DFT results

Within ωB97M-V/SMD//B3LYP-D4 with no outer waters, aqueous [Bi(C2H7NO)(OH)(H2O)3]²⁺ (pentagonal pyramidal, singlet, ligand bound by 1 alcohol OH and 1 amine N, protonated at coordinated alcohol O; ligand, in any protonation state: ethanolamine) is found to have a HOMO energy of -10.523 eV, a LUMO energy (may be a diffuse state) of 0.532 eV, a continuum solvation energy of -886.1 kJ/mol and a dipole moment (about the center of mass) of 5.56 D.